Crystal, Symmetry, Method, Remark, Calculated band gap [eV]
ZnGeF4, No. 15, HSE06, -, 3.98
HfNiAs2, No. 129, HSE06, -, 0.00
Sr3Mg3Zn8, Immm, r²SCAN, -, 0.00
Ba3Ca2Au2, No. 12, r²SCAN, -, 0.00
C9H15NO4, No. 2, r2SCAN+rVV10, -, 4.26
C10H16N4Se3, No. 4, HSE06, -, 3.09
GdAuTe2, No. 113, HSE06, -, 0.87
LaPdPtGe2, No. 129, r²SCAN, -, 0.00
Cs2KTlBr6, No. 225, HSE06, -, 2.60
Ba2CrPuO6, Fm-3m, r2SCAN+U, -, 1.27
Mn2CoPt8, No. 12, r²SCAN, -, 0.00
DyRh3B, No. 221, r²SCAN, 4f levels left out, 0.00